First-principles data

Zn3Be10S13 (space group P63) / r2SCAN, averaged at 300 K, over all directions / mean hole mass: 1.08 mₑ
LiNbO3-type MgGeO₃ / r2SCAN+rVV10, averaged at 300 K / mean hole mass: 2.61 mₑ
Y₂AuAlO₅ (space group P31m) / r2SCAN, averaged at 300 K, over all directions / mean hole mass: 1.11 mₑ
SiBAsO₆ (space group P2₁) / r2SCAN+rVV10, averaged at 300 K / mean hole mass: 23.32 mₑ
La3InO6 (space group Cmc21) / r2SCAN+rVV10, averaged at 300 K / mean hole mass: 4.08 mₑ
Cs₅HI₄ (space group P4/m) / r2SCAN+rVV10, without spin-orbit coupling, averaged at 300 K, over all directions / mean hole mass: 5.18 mₑ
Cu₃GaAl₁₀O₁₈ (space group C2/m) / r2SCAN, averaged at 300 K, over all directions / mean hole mass: 3.38 mₑ
BN (space group Fmm2) / r2SCAN+rVV10, without spin-orbit coupling, averaged at 300 K, over all directions / mean hole mass: 0.93 mₑ
Cu₃Ga₂Al₉O₁₈ (space group P1̄) / r2SCAN, averaged at 300 K, over all directions / mean hole mass: 3.48 mₑ
YAuO₂ (space group R3̄m) / r2SCAN, averaged at 300 K, over all directions / mean hole mass: 1.04 mₑ
RbKNa₂Bi₂Si₂O₇(CO₃)₂ (space group P1) / r2SCAN+rVV10, without spin-orbit coupling, averaged at 300 K, over all directions / mean hole mass: 14.17 mₑ
NaLi₅MgTe₄ (space group Cmcm) / r2SCAN+rVV10, without spin-orbit coupling, averaged at 300 K, over all directions / mean hole mass: 1.07 mₑ
GaCl3 (space group P21/c) / r2SCAN, averaged at 300 K, over all directions / mean hole mass: 4.25 mₑ
LiZnSnSbO₆ (space group Pnn2) / r2SCAN+rVV10, averaged at 300 K / mean hole mass: 6.97 mₑ
Zn₂Be₂Se₃S (space group Pmn2₁) / r2SCAN, without spin-orbit coupling, averaged at 300 K, over all directions / mean hole mass: 0.64 mₑ
hafnon (HfSiO₄) / r2SCAN, averaged at 300 K, over all directions / mean hole mass: 2.42 mₑ